DFT results

r2SCAN meta-GGA gives V₂In (100) (space group I4/mmm, no. 139) (7.9 Å film) a work function φ of 3.56 eV.
DFT (PBEsol) predicts that CaZrIr₂ (110) (space group P4/mmm, no. 123) (11.4 Å film) has an electronic density of states near the Fermi level (within about 0.2 eV) of 0.839 states/eV per atom.
r2SCAN meta-GGA predicts that Cu_Ni in Li₂NiO₆I (space group R3, no. 146) (1 in 4) has a substitution energy of 0.44 eV.
PBEsol+DMFT predicts that face-centered cubic Co has a maximum PM-phase persistent d-shell moment of 0.734 μ_B and a highest instantaneous on-site magnetic moment of the d electrons of 1.613 μ_B.
DFT-LDA gives diamond-cubic Ge (space group Fd-3m) an electronic density of states near the Fermi level (within about 0.4 eV) of 0.046 states/eV per atom, a G_Hill of 48.70 GPa, a Young's modulus (Voigt–Reuss–Hill average) of 119.0 GPa, an elastic constant C11 of 119.2 GPa, an elastic constant C12 of 47.34 GPa and an elastic constant C44 of 59.69 GPa. Experiment gives it a shear modulus of 54.8 GPa, a Young's modulus of 130 GPa, a C11 of 131.5 GPa (298 K), a C12 of 48.8 GPa (single crystal, 298 K) and a C44 of 68 GPa (single crystal, 298 K, adiabatic).
DFT (PBEsol) gives V_La⁰ (site 2 of 3) in La₅Ti₂O₁₂ (space group C2/m, no. 12) (38-atom cell) an electronic density of states near the Fermi level (within about 0.4 eV) of 0.897 states/eV per atom.
r2SCAN meta-GGA predicts that Nb_Sb in Cu₃SbSe₄ (space group I4̄2m, no. 121) (1 in 4) has a lattice parameter along the a axis of 5.650 Å, a cell length c of 11.23 Å, an average distance from the dopant site to its 4 nearest neighbors of 2.451 Å and a relative variation of the volume per atom of -1.017 %.
rMS-RPBEl gives ordered Hf₀.₅ZrTi₀.₅SO₃ (space group C2, no. 5) a calculated band gap of 1.48 eV.
DFT (PBEsol) predicts that MgHf₅Ir₆ (space group Immm, no. 71) has a Debye temperature derived from elastic moduli of 281.5 K.
rev-vdW-DF2 gives Re substituting for Al in NiAs-type AlAs (space group P63/mmc) (1 in 36) (remark: doubtful) an electronic density of states near the Fermi level (within about 0.4 eV) of 0.308 states/eV per atom.
HSE06 hybrid DFT gives AgCu₆ (space group R3̄, no. 148) a calculated band gap of 0.00 eV.
DFT (PBEsol) gives a neutral Ga interstitial in Sc2GaAl2N5 (space group Imm2) (50-atom cell, from the pure elements) a defect formation enthalpy ΔHf of 5.97 eV.